First-principles data

hydroxylated monoclinic HfO2(-111), with 2.3 terminal OH and 2.3 bridging OH per nm², surface Hf atom (bonded to 7 O, and to Br of the adsorbate; 2.2 Å below the adsorbate-free surface's top heavy atom; one of 2 alike) beside intact adsorbed SiBr4, coverage 0.76 per nm²; HSE06 ΔSCF on r2SCAN+rVV10 geometries (remark: its lab check passed, but had no case like this; partly dissociated, with a bond stretched by over 18%; at best metastable, as a reacted form is lower; less sure for a transition metal in a compound); core-level Hf 4f7/2 binding-energy shift (relative to the substrate's own line) 0.16 eV